Zn25Fe2Se27 [I-4m2, tetragonal], middle impurity pair; PBEsol+DMFT; largest lasting magnetic moment of any d shell in the paramagnetic regime: 3.839 Bohr magnetons; largest instantaneous d-electron local moment: 3.865 Bohr magnetons
Ti2Si [P-62m, hexagonal], (10-10) face, 17.7 Å thin film; LDA; work function Φ: 3.97 eV
TiIrGe [Pnma, orthorhombic], (010) face, 3.9 Å thin film; r²SCAN+rVV10; work function Φ: 4.60 eV
RhNbO4 [P2/c, monoclinic], (010) face, 17.1 Å thin film; r2SCAN; conduction band minimum below the vacuum level: 5.81 eV
Zr3AlN2 [P63/mmc, hexagonal]; r²SCAN+SOC; DOS within ~0.4 eV of EF: 0.412 states/eV per atom
BeTlCl3 [C2/m, monoclinic], (110) face, 13.5 Å thin film; HSE06; E_vac − E_VBM: 7.68 eV
Ni4Si [I4/m, tetragonal], (110) face, 7.7 Å thin film; PBEsol; γ_surf: 2.78 J m-2
Ag6ZnGa5 [C2/m, monoclinic], (010) face, 13.1 Å thin film; LDA; DOS within ~0.2 eV of EF: 0.339 states/eV per atom
ScHfCu [I4mm, tetragonal], (110) face, 8.9 Å thin film; HSE06; work function Φ: 3.27 eV
LiYI2Br2 [P2/m]; r²SCAN+D3(BJ); energy of mixing ΔE_mix (reference states: LiYI4 and LiYBr4, both in space group P2/m): 2.933 meV atom⁻¹
CsPSSe2 [Immm, orthorhombic]; PBEsol; lowest optical-branch frequency at the BZ center (negative for an imaginary mode): 27.43 cm-1
NiNb2S4Se2, substitutional Te impurity at the S site (TeS) (next to 3 Nb) in a sheet, 1/12 substitution; PBEsol; DOS within ~0.4 eV of EF: 0.243 states/eV per atom
HfTa2Nb3N6 [P-6m2, hexagonal], substitutional Ti impurity at the Ta site (TiTa), 1/8 substitution; HSE06; DOS within ~0.4 eV of EF: 0.158 states/eV per atom
La3ScO6 [Cmc21, orthorhombic], substitutional N impurity at the O site (NO) (site 1 of 4), 1/24 substitution; r2SCAN; calculated maximum bandgap in the neighbourhood of the Fermi energy: 2.563 eV; calculated energy gap between occupied and unoccupied states: 1.063 eV
Ba2SrS3 [P-3m1, trigonal], (10-10) face, 11.4 Å thin film; r2SCAN; E_vac − E_VBM: 3.79 eV
CrAu3 [I4/mmm], neutral Au vacancy (site 2 of 2), 32-atom cell; HSE06; DOS within ~0.4 eV of EF: 0.207 states/eV per atom; net spin magnetic moment per cell: 0.000 Bohr magnetons; maximum site-projected spin moment: 4.093 Bohr magnetons
ZrV2Ru3 [P4/mmm, tetragonal]; rev-vdW-DF2; DOS within ~0.2 eV of EF: 0.972 states/eV per atom
LiAuHg4In2S8 [Pm, monoclinic]; PBEsol; E_form: -0.41 eV atom⁻¹
GdFeO3-type bismuth manganite, (100) face, 5.6 Å thin film; PBEsol; net spin moment: 0.80 Bohr magnetons per atom
Ti2ZnGe3 [Amm2, orthorhombic], (110) face, 7.7 Å thin film; r2SCAN; nearest-neighbor distance averaged over all atoms: 2.564 Å; height difference between the highest and lowest nuclei in the film: 7.334 Å; minimum nearest-neighbour distance: 2.484 Å
FeCo2Al3 [P4/mmm, tetragonal], (110) face, 6.0 Å thin film; r2SCAN (remark: doubtful); net spin moment: 0.62 Bohr magnetons per atom
Ge8Si5C3 [Cm, monoclinic], neutral Ge-on-C antisite defect (GeC) (site 1 of 3), relative to the pure elements, supercell of 48 atoms; PBEsol; formation energy E_f: -1.80 eV
Ca6As3O2 [Fmmm, orthorhombic], substitutional P impurity at the As site (PAs) (8-fold site), 1/9 substitution; r2SCAN; a-axis length: 6.469 Å; unit cell dimension b: 6.470 Å; c-axis length: 23.40 Å; average nearest-neighbor distance at the 8-coordinate dopant site: 2.967 Å; volume change per atom: -0.570 %
RhPd8 [I4/mmm, tetragonal], (110) face, 5.8 Å thin film; r2SCAN; nearest-neighbor distance averaged over all atoms: 2.705 Å; height difference between the highest and lowest nuclei in the film: 3.805 Å; minimum nearest-neighbour distance: 2.693 Å